Calculated properties

Within r2SCAN with HSE06 band edges, vanadium at the yttrium position in rhombohedral YOF (remark: this method missed its lab check) is found to have a maximum stable charge state of 2 e.

Gold at an interstitial site in rutile GeO₂ (space group P4₂/mnm, No. 136) was studied in DD-RSH-CAM (remark: a lower state may be missing; a further charge may be stable; this method missed its lab check), where its maximum stable charge state equals 5 e and its lowest stable charge state equals 0.00 e.

Within DD-RSH-CAM, bismuth at the hafnium position in ordered Hf₀.₅Zr₀.₅O₂ (space group P2₁, No. 4) (alloy with an ordered atomic arrangement) (remark: this method missed its lab check) is found to have a maximum stable charge state of 1 e and a lowest stable charge state of -1 e.

Within HSE06, Sb on Ta's site in B-Ta2O5 (space group C2/c) (remark: a charge may not be stable; a further charge may be stable) is found to have a maximum stable charge state of 1 e.

Vanadium (V, which isn't a vacancy) on B's site in cubic BAs (space group F-43m) was studied in HSE06 (remark: this method missed its lab check), where its maximum stable charge state equals 1 e and its lowest stable charge state equals -1 e.

Ta on Pb's site in galena (PbS) (space group Fm-3m) was studied in r2SCAN+rVV10 with HSE06 band edges (remark: a further charge may be stable; this method missed its lab check), where its maximum stable charge state equals 3 e and its lowest stable charge state equals 0.00 e.

Within r2SCAN with HSE06 band edges, beryllium at the lanthanum position in rhombohedral LaAlO₃ (remark: this method missed its lab check) is found to have a maximum stable charge state of 1 e and a lowest stable charge state of -1 e.

Within DD-RSH-CAM, K on Zn's site in MgZn7Se8 (space group F-43m) (an ordered alloy, on the 4b site with 4 Se neighbours at a mean 2.47 Å) (remark: a lower state may be missing; a further charge may be stable; this method missed its lab check) is found to have a maximum stable charge state of 1 e and a lowest stable charge state of -1 e.

Carbon at the magnesium position in ordered Mg₀.₇₅Cd₀.₂₅Te (space group P-43m, No. 215) (alloy with an ordered atomic arrangement) was studied in HSE06, where its maximum stable charge state equals 2 e.

Within HSE06, lead at the arsenic position in alpha-As₂Te₃ (space group C2/m, No. 12) (Wyckoff position 4i, 3-fold coordinated by Te, average bond length 2.67 Å) (remark: a charge may not be stable; a further charge may be stable; this method missed its lab check) is found to have a maximum stable charge state of 1 e and a lowest stable charge state of -1 e.

Ce on Y's site in YAl3N4 (space group Cm) (an ordered alloy) was studied in HSE06 (remark: not checked against measurements), where its maximum stable charge state equals 1 e and its lowest stable charge state equals 0.00 e.

Silicon at the gallium position in ordered Ga₀.₈₇₅Al₀.₁₂₅As (space group F-43m, No. 216) (alloy with ordered site occupancy, 4a crystallographic site with 4 adjacent arsenic atoms, 2.46 Å away on average) was studied in HSE06 (remark: this method missed its lab check), where its maximum stable charge state equals 1 e and its lowest stable charge state equals 0.00 e.